First-principles data

crystal & symmetry & experimental value & theory & remark & net magnetization [μB per atom] \\
\hline
FeRuSb & #216 & - & r²SCAN+rVV10 & - & 1.00 \\
PoSeS & R3m & - & r²SCAN+rVV10 & - & 0.00 \\
Li$_2$CoVO$_4$ & #166 & - & r²SCAN & - & 0.00 \\
La$_2$NI & #194 & - & r²SCAN+rVV10 & - & 0.00 \\
Sm$_{30}$O$_{44}$(O$_2$) & #8 & - & r²SCAN & 4f moments left out & 0.00 \\
NaBaBO$_3$ & #12 & - & HSE06 & - & 0.00 \\
Fe$_3$O$_4$ & #51 & Fe3O4 (magnetite): saturation moment per atom = 0.586 μB (extrapolated to 0 K) & PBE+U & - & 0.00 \\
Li₆LuSb₃ & R-3m & - & r²SCAN & - & 0.00 \\